DFT results

HSE06 on r2SCAN+rVV10 geometries predicts that Ce-doped rocksalt Zn₀.₆₇Mg₀.₃₃O with Ce on 4.17% of cation sites and charge-compensating cation vacancies on 4.17% (fully relaxed, single Zn₂₈Mg₁₆Ce₂O₄₈ SQS) (remark: this method missed its lab check) has a theoretical bandgap (counting any defect levels) of 3.28 eV.